| Formula | Symmetry | System | Method | Remark | Result | expt. |
|---|---|---|---|---|---|---|
| KCdSbCl6 | P312 | - | RS-DDH | - | theoretical VBM–CBM gap 5.5 eV | - |
| Ru2ZnZr | #123 | - | r²SCAN | - | mass per unit volume 9.791 g/cm^3; average nearest-neighbor distance 2.707 Å; unit-cell edge length a 4.308 Å; c-axis lattice parameter 3.279 Å; average Ru-site bond length (12 nearest neighbors) 2.820 Å | - |
| I3In2Na | #71 | - | mBJ | - | theoretical smallest valence-to-conduction band gap at the same k-point 2.445 eV | - |
| PdPtAgGa | I4/mmm | - | SevenNet-0 (machine-learned potential) | without LO-TO splitting | highest phonon wavenumber at q = 0 (without LO–TO splitting) 209 1/cm | - |
| CrVCoSi | F-43m | - | r2SCAN-L | - | electronic DOS in a window of about ±0.2 eV centered on the Fermi energy 0.185 states/eV per atom; mean Fermi velocity ⟨v_F⟩ 1.393 10⁵ m/s | - |
| palladium silicide (Pd2Si) | #189 | - | PBEsol+SOC | - | electronic DOS in a window of about ±0.2 eV centered on the Fermi energy 0.214 states/eV per atom | - |
| CdPd5 | #65 | - | PET-OMat-S (machine-learned potential) | - | polycrystalline shear modulus in the Voigt-Reuss-Hill approximation 38.06 GPa; Young's modulus (Voigt–Reuss–Hill average) 104.8 GPa; Poisson's ratio (Voigt–Reuss–Hill average) 0.377; aggregate compressional wave velocity V_P 4.163 km/s; transverse sound velocity v_t of the polycrystalline aggregate 1.848 km/s; θ_D^el 246.4 K | - |
| FePt5 | Cmmm | - | HSE | - | theoretical VBM–CBM gap 0.0 eV | - |
| BBrClI | #11 | under 3 GPa | HSE06+D3 | - | theoretical VBM–CBM gap 4.0 eV | - |
| AgHfZn | #129 | - | vdW-DF-cx | - | electronic DOS in a window of about ±0.2 eV centered on the Fermi energy 0.513 states/eV per atom | - |
| anatase-type zirconium dioxide | - | (110) biaxial strain, ε = -1.2% | r²SCAN | without LO-TO splitting | highest phonon wavenumber at q = 0 (without LO–TO splitting) 627 1/cm | unstrained ZrO2 (monoclinic, P21/c): highest zone-centre phonon = 757 cm⁻¹ (highest Raman-active mode, Raman spectroscopy) |
| Ga2Zr | #191 | [0001]–[11-20] shear strain: +3% | HSE | without LO-TO splitting | highest phonon wavenumber at q = 0 (without LO–TO splitting) 301 1/cm | - |